{"compound": "Cl/Cu(100) at a coverage of 7.9 atoms/nm²", "system": "recoil ejection of Cu from the surface, Cu launched straight out along the surface normal, 8×Cu-Cu + 2×Cu-Cl bonds, 1.66 Å under the highest atom, A = 1.01 nm², T = 0 K", "method": "DFT-r2SCAN", "⟨d(Cu-Cu)⟩ to the surface before the kick [Å]": 2.53, "mean length of its Cu–Cl bonds with the surface prior to the kick [Å]": 2.44, "q(Cu) of the kicked atom (Bader partitioning, before recoil) [e]": 0.25, "average QTAIM charge of the Cl atoms directly bonded to it before the impulse [e]": -0.53, "average QTAIM charge of the Cu atoms directly bonded to it before the impulse [e]": 0.13}